DFT results

crystal & symmetry & system & theory & remark & result \\
\hline
the gas-phase reaction Te(NMe2)2 + NH3 → Te(NH2)(NMe2) + HNMe2 & - & - & transition-state theory on ωB97M-V//PBE0-D3(BJ) & not checked against measurements; the barrier from the reactants' complex may be much higher & log10 of the rate per molecule in s⁻¹ under 100 Pa of the co-reactant (200 °C) -6.8; log10 of the rate per molecule in s⁻¹ under 100 Pa of the co-reactant (300 °C) -5.1; log10 of the rate per molecule in s⁻¹ under 100 Pa of the co-reactant (400 °C) -4.0 \\
OH-terminated amorphous SiO$_2$ (4.1 OH nm⁻²) & - & band of the O-H stretch of hydrogen-bonded OH bonded to Si (the lower in wavenumber of 2 such; one mode per cell) at the reacting site before the step O-H* + Hf(NEtMe)4 → O-Hf(NEtMe)3* + HNEtMe, 1.5 nm² cell & r²SCAN+rVV10 & not checked against measurements; one small patch, and a learned potential made the glass & infrared intensity (per cell, field normal to the surface) 0.1 km/mol \\
Ru & P63/mmc & free-standing 2.99 nm thick (0001) film, 14 atomic layers & DFT (r2SCAN) & - & density of states at the Fermi level 0.921 states/(eV atom) \\
wurtzite ZnO with 2.08% of the anions replaced by Se & - & stress-free, Zn48O47Se cell & r²SCAN+rVV10 & not checked against measurements & lattice constant a 3.239 Å; lattice constant c 5.221 Å \\
amorphous In-Ga-Zn-O (In:Ga:Zn = 2:1:1) & - & O atom (bonded to 1 In, 1 Ga and 2 Zn; 3.24 Å from the defect) at interstitial H (charge -1; as a hydroxyl; nearest metals Zn at 2.5 Å, Zn at 2.6 Å, In at 2.6 Å, In at 2.8 Å and Ga at 2.8 Å) & DFT (r2SCAN) & such values missed their lab check; a learned potential made the glass; metals trap two of the electrons, and in HSE06 such forms are almost never as stable as charge +1; includes a lasting rearrangement of the glass & quadrupole coupling C_Q of ¹⁷O -2.35 MHz; field-gradient asymmetry η 0.78 \\
amorphous In-Ga-Zn-O (In:Ga:Zn = 10:1:1) & - & Ga atom (bonded to 4 O; 3.80 Å from the defect) at an O vacancy (charge 0; the missing O was bonded to 3 In; nearest metals In at 1.4 Å, In at 2.1 Å, In at 2.2 Å, In at 3.2 Å and In at 3.6 Å) & HSE06 on r²SCAN geometries & such values missed their lab check; a learned potential made the glass & quadrupole coupling C_Q of ⁷¹Ga 14.0 MHz \\
CuAl & C2/m & (111) surface, outer planes as cut: Cu/Al/Al/Cu2 at depths of 0.0/0.7/0.8/1.1 Å, axes: 12.1 × 4.1 × 6.9 Å & rev-vdW-DF2 & not checked against measurements & surface energy 1.60 J/m² \\
gas-phase dissociative electron attachment e⁻ + InCpMe2 → InCpMe + CH3⁻ & - & - & PBE0-D3(BJ)//ωB97X-D3(BJ) & not checked against measurements & thermochemical threshold energy at 0 K 2.50 eV \\
ScRuSi & Pnma & (011) top surface, current in that plane and perpendicular to [100], single crystal with fully diffuse surfaces & r²SCAN + a Boltzmann size-effect model & not checked against measurements; its bulk resistivity comes from a calculation that missed its lab check & thin-film resistivity at 295 K (5 nm thick) 76.7 μΩ cm; thin-film resistivity at 295 K (10 nm thick) 69.1 μΩ cm; thin-film resistivity at 295 K (20 nm thick) 65.6 μΩ cm \\
oxidative addition Co(CO)$_3$(g) + Si$_2$H$_6$(g) → Co(SiH$_3$)$_2$(CO)$_3$(g) & - & - & ωB97X-D3(BJ) & - & activation entropy at 298 K and 1 bar (from separated reactants, doublet path) -160.7 J/(mol K); zero-point contribution to the activation enthalpy (from separated reactants, doublet path) 4.5 kJ/mol \\
amorphous In-Ga-Zn oxide (In:Ga:Zn = 3:1:2) & - & O atom (neighbours Ga at 1.88 Å (which has 5 O), In at 2.15 Å (6 O), In at 2.18 Å (5 O); 3.52 Å from the defect) at interstitial H (charge -1; as H on metal; nearest metals Zn at 1.8 Å, In at 1.9 Å, Zn at 2.5 Å, In at 2.7 Å and Ga at 3.3 Å) & LAK on r²SCAN geometries & such values missed their lab check; a learned potential made the glass; usually not the lowest form at this charge; includes a lasting rearrangement of the glass & quadrupole coupling C_Q of ¹⁷O 4.17 MHz; field-gradient asymmetry η 0.77 \\
a-Si$_3$N$_4$ surface bearing 4.3 NH$_2$ groups and 4.3 NH groups per nm² & - & reaction [C4H7O2]* + Hf(NMe2)4 → NMe2* + [C4H7O2]Hf(NMe2)3 (Hf(NMe2)4 = tetrakis(dimethylamido)hafnium) at a full inhibitor layer of butanoic acid (bound by nPrCOOH + NH2* → C4H7O2* + NH3; 4.3 per nm²), less one molecule per cell,, 1.16 nm² cell, gas at 10 Pa & transition-state theory on ωB97M-V//r²SCAN+rVV10 & not checked against measurements; a higher saddle may lie on the way; its edge-sharing tetrahedra may be unusually reactive; one patch of a glass that a learned potential made; the slab has a lower form; with estimated vibrations & log10 of the rate constant of the reaction from the adsorbed state in s⁻¹ (250 °C) -18.1 \\